DFT results

## Si(100)(2×1)-H, one H per dimer atom, with F substituted for H at 3.4 nm⁻², one impact of a neutral 25 eV Ar atom, θi = 0°, b = 1.44 Å from F at +1.5 Å and 1.75 Å from Si at 0 Å relative to the top, T_slab = 0 K, depth positive below the host's top atom and negative above
r2SCAN molecular dynamics results
remark: one trajectory, not a mean
kinetic energy of the target slab 284.9 fs into the simulation: 6.88 eV
kinetic energy of the target slab 325.4 fs into the simulation: 6.10 eV

## rearranged form of amorphous Si3N4 with F and NH, one impact of a neutral 15 eV Ar atom, incident along the normal, aimed at a point 0.1 Å from the highest Si atom, on a line that passes 0.69 Å from F 0.6 Å above the top and 0.10 Å from Si 0.8 Å below the top, slab at 0 K, depths below the host's highest atom, negative above it
r2SCAN molecular dynamics results
remark: one trajectory, not a mean; a learned potential made the glass
kinetic energy of the target slab 58.3 fs into the simulation: 5.59 eV
kinetic energy of the target slab 88.3 fs into the simulation: 3.70 eV
kinetic energy of the target slab 110.8 fs into the simulation: 3.94 eV
kinetic energy of the target slab 131.8 fs into the simulation: 4.79 eV
kinetic energy of the target slab 173.8 fs into the simulation: 4.34 eV
kinetic energy of the target slab 194.8 fs into the simulation: 4.98 eV

## uncovered GaN(10-10) substrate, one impact of a neutral 15 eV Ar atom, at normal incidence onto a 0 K slab, trajectory passing 1.79 Å from N at the top and 1.80 Å from Ga 0.3 Å lower, depths measured from the host's highest atom, positive downward, negative above
r2SCAN molecular dynamics results
remark: one trajectory, not a mean
kinetic energy of the target slab 204.3 fs into the simulation: 5.52 eV

## initially bare monoclinic HfO2(-111), after adding 10.7 HF per nm², one impact of a neutral 25 eV Ar atom, incident along the normal, on a line that passes 1.26 Å from H 0.3 Å below the top and 1.79 Å from F 0.2 Å below the top, slab at 0 K, depths below the host's highest atom, negative above it
r2SCAN molecular dynamics results
remark: the total energy wasn't well conserved; one trajectory, not a mean
kinetic energy of the target slab 206.6 fs into the simulation: 9.85 eV
kinetic energy of the target slab 327.4 fs into the simulation: 7.34 eV